First-principles data

a-SiC:H with 42 at.% H (modeled as Si40C44H60), reaction Si-C + HF → Si-F + H-C of one molecule with one Si-C bond, bond with min. ETS among those tested by PBE0-D3(BJ) on r²SCAN+rVV10 geometries (remark: barely checked against measurements; the glass is a bond-switching model; probably about 0.2 eV too low, to judge by coupled cluster on molecules) → transition-state energy above the molecule's lowest state beside the bond 1.01 eV
free-standing GeO2(100) (α-PbO2-type parent phase, Pbcn, No. 60, thickness of 5 cation layers), 4.3 x 5.3 x 4.8 Å reference cell for hkl, uncovered surfaces by one-shot HSE06 on r²SCAN+rVV10 orbitals and geometries (remark: not checked against measurements; the k-mesh can miss a band edge) → depth of the bulk conduction band minimum below the mean vacuum level of the two faces 6.19 eV